Formula	Symmetry	Theory	Remark	Result
CdZn$_{2}$PBr$_{3}$	Pm, #6	r2SCAN+rVV10 shifted to the HSE06 gap	-	RI (long-wavelength limit) 2.16; high-frequency dielectric constant 4.65; 589 nm refractive index 2.26; long-wavelength birefringence 0.027; optical birefringence at 589 nm 0.037; optical absorption edge at 1 μm⁻¹ (direct transitions only) 2.95 eV
CrBAsO	Pmc2$_{1}$, #26	DFT-r2SCAN	metallic, and in good metals electrons carry most of the heat	ratio of bulk to shear moduli (K/G) 1.66; longitudinal wave speed c$_{L}$ 6.49 km s⁻¹; transverse sound velocity 3.75 km s⁻¹; average acoustic velocity 4.17 km s⁻¹; Debye temperature T$_{D}$ 541 K; minimum phonon thermal conductivity 1.5 W m-1 K-1
Ca$_{4}$N$_{2}$Te	Cmcm, #63	DFT-r2SCAN	-	bulk modulus B$_{0}$ 61 GPa
potassium manganese tin oxide K$_{2}$MnSn$_{3}$O$_{8}$	R3m, #160	r2SCAN+U	-	electron DOS effective mass 0.42 mₑ; effective density of states in the conduction band at room temperature 6.7e+18 cm^-3; separation between the lowest conduction band and the next one of the same spin 1.79 eV; hole eff. mass 2.8 mₑ; density-of-states mass m$_{d}$* for holes 8.1 mₑ; N$_{V}$ (300 K) 5.8e+20 cm^-3
hafnium tantalum silicide HfTa$_{2}$Si$_{2}$	P4/mbm, #127	DFT-r2SCAN	-	mean Bader basin volume V$_{Bader}$ of Hf 14.3 Å³; mean Bader basin volume V$_{Bader}$ of Ta 16.2 Å³; mean Bader basin volume V$_{Bader}$ of Si 17.2 Å³
Cr$_{2}$NiIr$_{2}$ intermetallic	C2/m, #12	DFT-r2SCAN	-	G 126 GPa; E 317 GPa; Poisson ratio (ν) 0.26; ρ 14 g/cc; bulk modulus of elasticity 218 GPa; universal elastic anisotropy (A$_{U}$) 0.53
C$_{14}$H$_{8}$CuF$_{4}$N$_{4}$O$_{4}$	P$\bar{1}$, #2	r2SCAN+rVV10	-	spin splitting between the valence band edges 0.34 eV; E$_{CBM}$(opposite spin) − E$_{CBM}$ 1.23 eV
yttrium silicide Y$_{5}$Si$_{4}$	P2$_{1}$/c, #14	DFT-r2SCAN	-	plasma energy ħω_p 1.82 eV; root-mean-square Fermi velocity 2.30 ×10⁵ m/s; ρ$_{0λ}$ product 36.8 ×10⁻¹⁶ Ω m²; ω$_{p}$,min 1.47 eV; maximum plasma energy ħω_p 2.07 eV; ρ$_{0λ}$ along the best axis 29.8 ×10⁻¹⁶ Ω m²
TiPdPtGa intermetallic	F$\bar{4}$3m, #216	DFT-r2SCAN	-	σ$_{abs}$/V for a small spherical nanoparticle in water at λ = 400–700 nm 15 μm²/μm³; σ$_{abs}$/V for a small spherical nanoparticle in water at λ = 700–1350 nm 6.4 μm²/μm³
Tl2CeI4Br2	C2/m, #12	r2SCAN+rVV10	-	mean Bader basin volume V$_{Bader}$ of Tl 34.9 Å³; mean Bader basin volume V$_{Bader}$ of Ce 19.5 Å³; mean Bader basin volume V$_{Bader}$ of I 46.6 Å³; mean Bader basin volume V$_{Bader}$ of Br 38.7 Å³
bismuth iron osmium oxide BiFe$_{2}$OsO$_{8}$	Cmmm, #65	r2SCAN+U	-	electric field gradient (EFG) V$_{zz}$ at bismuth nuclei 36.8 ×10²¹ V/m²; electric field gradient asymmetry η at the bismuth nucleus 0.64; abs(C$_{Q}$) for Bi 375 MHz; maximum bismuth nuclear quadrupole resonance (NQR) frequency 60.4 MHz; electric field gradient (EFG) V$_{zz}$ at iron nuclei 2.86 ×10²¹ V/m²; electric field gradient asymmetry η at the iron nucleus 0.21
PrNdZn2Sb2O2	P4mm	DFT-r2SCAN	-	Nd–O nearest-neighbor distance 2.37 angstrom; Pr–O nearest-neighbor distance 2.39 angstrom; Zn–Sb nearest-neighbor distance 2.71 angstrom